| crystal | space group | method | phonon-limited resistivity at 300 K [μΩ cm] |
|---|---|---|---|
| MgAu2AgAl2 | No. 164 | r2SCAN meta-GGA | 9 |